Calculated properties

We ran r2SCAN+rVV10 on the (111) surface of La2Sc2O [P4/mmm] (remark: perhaps lowered by a distortion) and found that its E_surf is 1.36 J/m^2.
When a (211)-oriented PtBiSb surface [P2_13] is calculated with r2SCAN+rVV10, the E_surf is 1.12 J/m^2.
When HfGe [Pnma] (NSP calculation) is calculated with r2SCAN meta-GGA, the mass per unit volume is 11.49 g/cm3, the energy of cohesion is 5.81 eV atom⁻¹ and the DOS(E_F) is 0.169 per eV per atom.
We ran r2SCAN meta-GGA on MgPd8Sb2 [Immm] and found that its E_ads of CO (r2SCAN) is -1.85 eV.